DFT results

AlN(101̄0) slab with each top Al terminated by a single NH₂ and each top N by a single H, surface N atom (bonded to 2 H and Al, and to Hf of the adsorbate; donating 2 H bonds to N; level with the adsorbate-free surface's top heavy atom) beside the adsorbed product of the step N-H* + N-Hf(NH2)3* → (N)2Hf(NH2)2* + NH3 (earlier: HfCl4 binds at N-H and loses Cl as HCl, then NH3 replaces the grafted group's Cl with NH2, releasing HCl (three times)), coverage 1.08 × 10¹⁴ cm⁻² | HSE06 ΔSCF on r2SCAN+rVV10 geometries (remark: its lab check passed, but had no case like this; the product may have lower forms) | N 1s binding energy (referenced to the vacuum level of the adsorbate-free surface, calibrated to one measured line) 402.41 eV | N 1s binding energy shift relative to the substrate peak 1.47 eV
Al₀.₂₅Ga₀.₇₅N coherently grown on (0001)-oriented GaN, mean line of the regular N atoms inside the Al0.25Ga0.75N in a stack | PBEsol ΔSCF on HSE06 geometries (remark: one small model of the interface; the alloy is an ordered stand-in; includes this model's interface dipole) | N 1s line position on the binding-energy scale (GaN VBM at zero, calibrated to one measured line) 396.10 eV
bare CoSi₂(111) slab whose topmost trilayer is Si–Co–Si, N atom (bonded to H, C and Si) of intact adsorbed SiH2(NHtBu)2, coverage 0.91 × 10¹⁴ cm⁻² | PBEsol ΔSCF on r2SCAN+rVV10 geometries (remark: its lab check passed, but had no case like this; at best metastable, as a reacted form is lower) | Fermi-referenced N 1s XPS binding energy calibrated to a single measured peak 398.21 eV
NiSi(010) (clean surface, Pnma indexing, b = shortest axis), N atom (bonded to C and N, and to Si of the surface) of intact adsorbed benzotriazole, coverage 0.89 × 10¹⁴ cm⁻² | PBEsol ΔSCF on r2SCAN+rVV10 geometries (remark: its lab check passed, but had no case like this; the thin slab distorts; the surface is metastable, as it has a lower form) | Fermi-referenced N 1s XPS binding energy calibrated to a single measured peak 399.31 eV
gaseous acetonitrile (MeCN), N atom (bonded to C), isolated gas-phase molecule | PBEsol ΔSCF on r2SCAN+rVV10 geometries | EB(N 1s) (E_vac = 0, calibrated to one experimental line) 405.38 eV | N 1s CLS relative to N coordinated to 3 H in an isolated NH₃ molecule -0.14 eV
Ir(111), with a quarter layer of O in fcc hollows (2×2), N atom (in C10H28N5Ta; bonded to 2 C and Ta; N-C 1.45 to 1.46 Å, N-Ta 2.01 Å; one of 3 alike) of reacted Ta(NMe2)5 (split into C10H28N5Ta (on Ir and O) and 2 × H (on Ir)), coverage 0.98 per nm² | PBEsol ΔSCF on r2SCAN+rVV10 geometries (remark: its lab check passed, but had no case like this; other products may be lower) | Fermi-referenced N 1s XPS binding energy calibrated to a single measured peak 397.94 eV
(101) surface of α-cristobalite SiO₂ with a single-silanol density of 4.9 nm⁻², N atom (in C9H16HfN2; bonded to 2 C and Hf) of the adsorbed product of the step O-Hf(C5H5)(NMe2)2* + H → O-Hf(C5H5)(NMe2)(NMeCH2)* + H2 (earlier: HfCp(NMe2)3 binds at O-H and loses NMe2 as HNMe2), coverage 0.61 × 10¹⁴ cm⁻² | HSE06 ΔSCF on r2SCAN+rVV10 geometries (remark: its lab check passed, but had no case like this; the product may have lower forms) | N 1s binding energy (referenced to the vacuum level of the adsorbate-free surface, calibrated to one measured line) 404.00 eV
Ru(0001) (clean surface), N atom (bonded to H, C and N, and to Ru of the surface) of intact adsorbed 1,2,4-triazole, coverage 0.99 × 10¹⁴ cm⁻² | RPBE ΔSCF on r2SCAN+rVV10 geometries (remark: its lab check passed, but had no case like this) | Fermi-referenced N 1s XPS binding energy calibrated to a single measured peak 400.61 eV